| Crystal | Symmetry | System | Method | Remark | Result |
|---|---|---|---|---|---|
| HfO2(001) (monoclinic, hydroxylated, bridging OH at 7.6 nm⁻²) | - | surface O atom (bonded to 2 Hf, and to Mo of the adsorbate; 0.1 Å below the adsorbate-free surface's top heavy atom) beside intact adsorbed MoF6, coverage 0.95 per nm² | HSE06 ΔSCF on r²SCAN+rVV10 geometries | its lab check passed, but had no case like this; at best metastable, as a reacted form is lower | O 1s core ionization energy (relative to the vacuum level of the surface with no adsorbate, calibrated using one experimental peak) 536.43 eV; XPS chemical shift of O 1s from the substrate component 1.12 eV |
| CH3C(CH2)(CH3)N* ⟶ CH3C(CH2)CH3* + N* on a 14.8 nm⁻² N-precovered, Si-terminated Mo3Si(110) surface | - | 1.35 nm² cell | harmonic transition-state theory on rev-vdW-DF2 | this method missed its lab check on clean surfaces' barriers; the surface itself rearranges; the layer rearranges into a lower form than its reference; the layer has a lower arrangement that the search missed; counts from the reactant's rearranged layer; the top may be too high, as its layer is in a higher form than the reactant's; may include a further rebuilding of the surface; no saddle, and the path may rise further | log10(k_f/s⁻¹) at 200 °C -4.4; log10(k_f/s⁻¹) at 300 °C -1.2; log10(k_f/s⁻¹) at 400 °C 1.1; log10(k_rev/s⁻¹) at 300 °C, per site at unit coverages 11.0 |
| clean TiC(100) | - | etch step CF4(g) → CF3 (near the surface, with no covalent bond to it) + F (on 1 Ti) (CF4 breaking its C-F bond), 1.21 nm² cell | r²SCAN+rVV10 | - | atomic charge of the reacting Ti atom at the transition state from Bader analysis 1.91 e; atomic charge of the reacting C atom at the transition state from Bader analysis 2.19 e; atomic charge of the reacting F atom at the transition state from Bader analysis -0.66 e |
| zinc-blende CdTe | F-43m | interstitial H next to interstitial H, charge 0, atom: Cd with 4 Te at 2.83 to 2.84 Å, 5.4 Å from the defect | r²SCAN ΔSCF | such values missed their lab check, which had only other elements | Cd 3d BE shift vs. pristine crystal -0.01 eV; Cd 3d initial-state CLS vs. defect-free bulk -0.01 eV; final-state term of the Cd 3d CLS (referenced to the defect-free bulk) 0.00 eV |
| Si2CN4 | Aea2 | interstitial Mn | DD-RSH-CAM | a lower state may be missing; this method missed its lab check on levels | FWHM at 300 K of the luminescence from hole capture by a centre of charge +1 1.19 eV |
| clean In0.5Ga0.5As(110) | - | surface In atom (bonded to 3 As, and to Cl of the adsorbate; 0.5 Å below the adsorbate-free surface's top heavy atom) beside intact adsorbed HfCl4, coverage 0.69 per nm² | r²SCAN on r²SCAN+rVV10 geometries | the alloy is an ordered stand-in | Bader effective charge of indium in the ground state 0.82 e; atoms-in-molecules (AIM) charge on In with the core vacancy present and its charge counted 0.92 e |
| amorphous SiO2 with 4.1 Si-CH3 per nm² | - | Hf atom (in C12H28HfO4; bonded to 4 O, and to O of the surface) of reacted Hf(OiPr)4 (split into C9H21HfO3 (on O) and C3H7O (on Si)), coverage 0.34 per nm² | r²SCAN ΔSCF on r²SCAN+rVV10 geometries | not checked against measurements; one small patch, and a learned potential made the glass; other products may be lower; less sure for a transition metal in a compound | core-level Hf 4f7/2 binding-energy shift (relative to Hf bonded to 4 O in gaseous Hf(OiPr)4) 0.02 eV; initial-state part of the Hf 4f7/2 shift (relative to Hf bonded to 4 O in gaseous Hf(OiPr)4) 0.57 eV; final-state (screening) part of the Hf 4f7/2 shift (relative to Hf bonded to 4 O in gaseous Hf(OiPr)4) -0.55 eV |
| HfO2 on In3GaZn2O8 (both amorphous) | - | added O atom (bonded to 2 Zn at 1.98 to 2.01 Å and 2 In at 2.13 to 2.29 Å; 0.8 Å into the amorphous In3GaZn2O8 from the interface) at interstitial O (charge -2; 0.8 Å into the amorphous In3GaZn2O8 from the interface) in a stack | HSE06 ΔSCF | atoms' shifts narrowly missed their lab check; one small model of the interface; includes a wider rearrangement of the stack | O 1s core-level shift with respect to the mean binding energy in the interior of a-In3GaZn2O8 without the defect -0.74 eV |
| HfSiO4 | I4_1/amd, tetragonal | Ti–Si defect pair (Ti_{Hf}–Si_{Hf}), charge +1, spin 1/2, about C1 symmetry, nucleus: O with 1 Si at 1.64 Å and 2 Hf at 2.14 to 2.24 Å, 2.54 Å from the atom with the most spin | HSE06 | - | ¹⁷O A_iso -16.5 MHz; ¹⁷O anisotropic HFCC A_aniso (A∥ = A_iso + 2A_aniso) -15.5 MHz; Voronoi atomic spin population ρ 0.087 electrons; integrated s spin density inside the atomic PAW sphere 0.003 electrons; p-projected spin magnetization within the atom's PAW sphere 0.078 electrons |
| Y-substituted wurtzite AlN (33.3% cation-site substitution) | - | (0001) film at -1% biaxial strain, one quasi-random Al32Y16N48 cell, uniform polarization reversal through the layered hexagonal structure | r²SCAN+rVV10 | - | spontaneous polarization P_s (half the switched charge along c) 111.6 μC cm⁻²; average anion displacement relative to the cations 1.168 Å; path-averaged effective charge of an anion -2.96 e |
| TiAlN2 | I4_1/amd, tetragonal | diffusion of interstitial Ar, at rest Ar takes a site of N and pushes that atom out | RPBE on rescaled r²SCAN geometries | not checked against measurements; the small cell strains the interstitial, raising its energy; the small cell strains the saddle, raising its energy; by separate channels that join only at a higher energy | diffusion barrier in the (001) plane without zero-point correction 2.23 eV; diffusion barrier in the (001) plane with r2SCAN zero-point correction 2.23 eV |
| clean RuAl(110) surface | - | ordered monolayer of the sulfonic acid C12H26O3S (R-SO3H → RSO3* + ½ H2, R = dodecyl), 3.19 molecules per nm², 2 per cell | rev-vdW-DF2 | r2SCAN+rVV10's magnetism here may be an artefact | N_gauche in the tails 0 per cell; number of adsorbate–surface bonds averaged over the molecules 2.5 per molecule; average adsorbate–substrate bond length d(O–Ru) 2.21 Å; bond distance between the adsorbate O and the surface Al 1.97 Å |